At the PET-OMat-S (machine-learned potential) level, T2-MgAl2C2 (+1.6% isotropic strain within the (11-20) plane) shows an energy relative to the unstrained cell of 5.027 meV/atom and a mean in-plane stress, positive in tension of 4.470 GPa.

At the PBEsol level, NiAs-type SnCu (P63/mmc) (+1% uniaxial strain along [0001]) shows a density of states within about 0.2 eV of the Fermi level of 0.332 states/eV per atom, a mean Fermi velocity of 11.49 10⁵ m/s, a Drude plasma energy (mean over directions) of 8.179 eV, a Drude plasma energy (in the basal plane) of 8.491 eV, a Drude plasma energy (along c) of 7.518 eV and a resistivity times mean free path, ρλ (mean over directions) of 9.056 10⁻¹⁶ Ω m².

Experimentally, CsAu (CsCl type, Pm-3m) at ambient pressure has a = 4.262 Å. Experimentally, CsAu (CsCl type, Pm-3m) at ambient pressure has a density of 7.065 g/cm³. According to PBEsol, CsAu intermetallic (Pm-3m) (at a pressure of 1.5 GPa) has a lattice constant a of 4.041 Å, a density of 8.303 g/cm³, a mean distance to the nearest neighbour of 3.499 Å, a shortest distance from Cs to its first shell of neighbours of 3.499 Å, a longest distance from Cs to its first shell of neighbours of 3.499 Å and a change in volume of -7.690 %.

At the PET-OMAD-S (machine-learned potential) level, C15 SrPd2 shows a bulk modulus of 90 GPa.